Calculated properties

r2SCAN predicts that the (01-15) surface of EuB2O4 (R-3) has a specific surface energy of 0.41 J m⁻². r2SCAN gives the (0001) surface of Ca2NiSi3 (P6/mmm) (no spin) a specific surface energy of 1.28 J m⁻². r2SCAN gives the (211) surface of CaB6 (Pm-3m) a specific surface energy of 2.36 J m⁻². r2SCAN gives the (110) surface of L10 PdCd a specific surface energy of 1.17 J m⁻². r2SCAN predicts that the (141) surface of Cu3SeI2 (Imm2) has a specific surface energy of 0.20 J m⁻². r2SCAN gives the (010) surface of iron tantalum oxide (FeTaO4) (P2/c) a specific surface energy of 0.86 J m⁻². r2SCAN gives the (113) surface of Pt-Cu-Ag compound PtCu2Ag5 (P4/mmm) a specific surface energy of 1.18 J m⁻². r2SCAN predicts that the (111) surface of Zr-Zn-Al compound ZrZnAl2 (P4/mmm) has a specific surface energy of 1.70 J m⁻². r2SCAN+rVV10 predicts that the (110) surface of silver copper aluminum sulfide (AgCuAl2S4) (I-4) has a specific surface energy of 0.96 J m⁻². PBEsol gives the (131) surface of Th-Rh-Cu compound Th2RhCu2 (Cmcm) a specific surface energy of 1.31 J m⁻². r2SCAN gives the (110) surface of ZrSiO4 (I41/amd) a specific surface energy of 1.41 J m⁻². r2SCAN predicts that the (11-21) surface of Hf2ZrOs4Ir2Al2Si (P-3m1) has a specific surface energy of 2.69 J m⁻². r2SCAN predicts that the (121) surface of Cs4KVWO4F8 (Pmm2) has a specific surface energy of 0.24 J m⁻². PBEsol predicts that the (100) surface of calcium gold nitride (Ca3AuN) (Pm-3m) has a specific surface energy of 0.68 J m⁻². r2SCAN predicts that the (112) surface of cobalt nickel boride (CoNiB) (P4/mbm) has a specific surface energy of 2.64 J m⁻². r2SCAN+rVV10 predicts that the (100) surface of W2Re3O2N8H5 (Cm) (remark: may be polar) has a specific surface energy of 5.22 J m⁻².